r2SCAN+rVV10 gives triclinic MoAu$_{2}$CO$_{6}$ [P$\bar{1}$] a volume of 13.8 Å³ per atom.
r2SCAN+DMFT at 600 K predicts that orthorhombic vanadium monoxide [Pmmn] (double counting: following, bands: r2scan, kelvin: 600) has a relative contribution of one type of magnetic ion to the states at the poorer band edge (DMFT) of 92 %.
r2SCAN+rVV10 predicts that Zn2OS [P21] has a density of 4.82 g/cm^3, an energy relative to the most stable decomposition products of 45 meV/atom and a cohesive energy of 3.60 eV per atom.
r2SCAN meta-GGA gives tetragonal CdAg$_{2}$GeO$_{4}$ [I$\bar{4}$] a volume of 15.0 Å³ per atom.
r2SCAN meta-GGA predicts that monoclinic IrIn$_{2}$O$_{5}$ [C2/c] has a maximum local magnetic moment of 0.27 Bohr magnetons, a volume magnetization μ$_{0M}$ of 0.00 T, an absolute DOS spin polarization at E$_{F}$ of 0.00 % and a ferromagnetic stabilization energy relative to the lowest competing magnetic order of -7 meV per magnetic atom.
r2SCAN+rVV10 predicts that orthorhombic boron monoxide [Pnnm] has a G of 37 GPa and a modulus of elasticity in tension of 93 GPa.
r2SCAN meta-GGA gives the (02$\bar{2}$1) beta-tellurium trioxide surface a surface energy per unit area of 1.45 J/m².
r2SCAN+rVV10 predicts that the (101) monoclinic BiPt$_{2}$KFr$_{3}$Sb$_{3}$ surface [Pm] (remark: may be polar) has a surface energy per unit area of 0.34 J/m².
r2SCAN meta-GGA gives the (001) surface of K3NaAg4(NO3)4F4 [P1] a surface energy per unit area of 0.28 J/m².
r2SCAN meta-GGA predicts that tetragonal Al$_{2}$Ir$_{3}$Mn$_{2}$ [I4/mmm] has a maximum local magnetic moment of 3.78 Bohr magnetons, a volume magnetization μ$_{0M}$ of 0.00 T, an absolute DOS spin polarization at E$_{F}$ of 0.00 % and a ferromagnetic stabilization energy relative to the lowest competing magnetic order of -366 meV per magnetic atom.
r2SCAN meta-GGA gives orthorhombic Sc$_{2}$Si [Pnma] a volume of 20.4 Å³ per atom.
r2SCAN+rVV10 gives hexagonal Ga$_{3}$FeO$_{6}$ [P$\bar{6}$m2] a bulk modulus B of 212 GPa.
r2SCAN meta-GGA predicts that tetragonal AgRuV$_{2}$ [I4/mmm] has a magnetization M of 0.00 μ_B/atom.
r2SCAN meta-GGA predicts that monoclinic HfFeMnN$_{3}$ [Cm] has a volume of 11.8 Å³ per atom.
r2SCAN meta-GGA gives Sr2ZrSe4 [P63/mmc] a volume of 31.0 Å³ per atom.
r2SCAN meta-GGA predicts that cubic NiSc [Pm$\bar{3}$m] has a magnetization M of 0.00 μ_B/atom.
r2SCAN meta-GGA gives MgTaO3 [R32] a density of 7.71 g/cm^3, an energy relative to the most stable decomposition products of 144 meV/atom and a cohesive energy of 6.48 eV per atom.
r2SCAN meta-GGA gives triclinic RhV$_{6}$Hf [P1] a maximum local magnetic moment of 0.98 Bohr magnetons, a volume magnetization μ$_{0M}$ of 0.01 T and an absolute DOS spin polarization at E$_{F}$ of 0.00 %.
r2SCAN meta-GGA gives triclinic Mn$_{2}$Si$_{3}$O$_{8}$ [P$\bar{1}$] a volume of 13.2 Å³ per atom.
r2SCAN+U predicts that monoclinic La$_{2}$O$_{8}$N$_{4}$ [C2/m] has an E$_{f}$ of -1.63 eV per atom.
r2SCAN+U predicts that trigonal NbMnNaO$_{3}$ [P3m1] has an E$_{f}$ of -2.28 eV per atom.
r2SCAN meta-GGA gives CaNiSnN2 [Pm] an E$_{f}$ of -0.44 eV per atom.
HSE06 hybrid DFT gives tetragonal aluminum phosphate [I4/m] a computed minimum vertical gap between the valence and conduction bands of 4.41 eV.
r2SCAN meta-GGA gives the (11$\bar{2}$2) hexagonal Ti$_{2}$Hf surface [P6/mmm] a surface energy per unit area of 2.08 J/m².